Co3Cr2Ni3 in Pmmm, orthorhombic, Mn_Ni center (next to 6 Co, 4 Cr and 2 Ni), sublattice concentration 1/12 by r2SCAN+rVV10 (remark: doubtful: it includes the strain energy of another functional's geometry) => substitutional energy 0.57 eV
LaNiO3 in Imma, orthorhombic, Zn_Ni center, sublattice concentration 1/8 by DFT (r2SCAN) => cell length a 5.398 Å, lattice parameter b 7.644 Å, lattice constant c 5.494 Å, doped-site bond distance d_avg, averaged over the 6 nearest neighbours 2.019 Å, atomic volume change ΔΩ/Ω0 0.626 %
MnNi5Pt4 in P4/m, tetragonal, V_Pt^{×} center, 30-atom host supercell by DFT (PBEsol) => average nearest-neighbor outward relaxation at the defect site -0.048 Å, largest displacement magnitude among host-lattice atoms 0.064 Å
GaSc2Al2N5 in C2/m by DFT (r2SCAN) => mean nearest-neighbour (NN) distance of gallium for a coordination number of 6 2.153 Å
AgCaLaMg in P4mm, tetragonal, (110) facet, 8.0 Å thick by mBEEF => DOS near EF (about ±0.2 eV) 0.858 states/eV per atom
Ru2Y3Zn in P4/mmm, tetragonal, (110) facet, 7.2 Å thick by PET-OMat-S (machine-learned potential) => E_surf 1.28 J/m²
ordered W0.4Mo0.6N in P-6m2, hexagonal, P_N center (site 1 of 3), 20% P doping by DFT (LDA) => DOS near EF (about ±0.4 eV) 0.590 states/eV per atom
LiNbO3-type ZnSnO3 in R3c, W substituting for Zn, 1 in 8 by r2SCAN+D3(BJ) (remark: doubtful: the moment doesn't fit the electron count, so bands are partly filled on this k-mesh) => cell spin magnetic moment 3.016 Bohr magnetons, maximum spin magnetic moment on a single atom 1.612 Bohr magnetons
In2AlF6 in C2/m, (010) surface, 14.5 Å film by hybrid DFT (HSE06) (remark: doubtful) => vacuum work function 5.63 eV
ordered InSe0.75S0.25, Ga_In center (site 1 of 4) in a sheet, 12.5% Ga doping by hybrid DFT (HSE06) => E_vac − E_CBM 4.18 eV
Al3Ir2PdZr3 in P-62m, hexagonal, (10-10) facet, 12.3 Å thick by HISS => DOS near EF (about ±0.2 eV) 0.489 states/eV per atom
Ba4Cu4Co2O4Se3S in Amm2 by hybrid DFT (HSE06) (remark: doubtful: it includes the strain energy of another functional's geometry) => excess enthalpy over a mechanical mixture of I4/mmm Ba2Cu2CoO2S2 and I4/mmm Ba2Cu2CoO2Se2 11.49 meV/atom
Sb2TeZn in R3m, rhombohedral, H_i^{×} center, 28-atom supercell, elemental reference states by rVV10 => defect formation enthalpy ΔHf 1.16 eV
InSbSe in Pm, monoclinic by PET-OMAD-S+D3(BJ) (machine-learned potential) => heat of formation -0.20 eV/atom
β-SeO2 in Pmc21, Cr substituting for Se (site 2 of 2), 1 in 8 by revM06 => computed largest energy gap near the Fermi level 5.704 eV, computed ε(lowest unoccupied) − ε(highest occupied) 5.704 eV, cell spin magnetic moment 2 Bohr magnetons, maximum spin magnetic moment on a single atom 2.141 Bohr magnetons
Sr3NBi in Pm-3m by DFT (PBEsol) => cell volume per atom 27.8 Å3/atom